DFT results

| Compound | Symmetry | Theory | Total magnetic moment per atom [μB/atom] |
|---|---|---|---|
| RbBaB3O6 | P6_322 | r2SCAN meta-GGA | 0.00 |